First-principles data

formula, space group, theory, mean atomic volume [Å³/atom]
Sr3Ga2SnSi, Imm2, PET-OMAD-S (machine-learned potential), 28
trigonal Pb2CdS2Se, P3m1, PET-MAD-S 1.6 (machine-learned potential), 25